Simulation summary

crystal, system, functional, remark, C_Q(¹⁷O) [MHz]
a-InGaZnO₄ obtained at a quenching rate of 270 K ps⁻¹, "O atom (bonded to 2 In and 1 Ga at 2.01 to 2.23 Å), defect-free, melt-quenched sample 6", HSE06 on r²SCAN geometries, such values missed their lab check; a learned potential made the glass, 1.70